Calculated properties

With RPBE, we obtain for the (010) surface of Ni2GeSi (P21/m) (6.8 Å film) (remark: doubtful: it includes the strain energy of another functional's geometry) a surface energy of 1.54 J/m². Calculations on IrPtSi2(010) surface (P2_1/m) (7.1 Å film) with WC (remark: doubtful: it includes the strain energy of another functional's geometry) yield a surface energy of 2.12 J/m². Calculations on BaZrFe4P4(010) surface (C2/m) (3.8 Å film) with PBEsol (remark: doubtful: it includes the strain energy of another functional's geometry) yield a surface energy of 1.81 J/m². With MACE-MPA-0 (machine-learned potential), we obtain for the (101) surface of defect stannite ZnIn2Se4 (I-42m) (15.7 Å film) a surface energy of 0.38 J/m².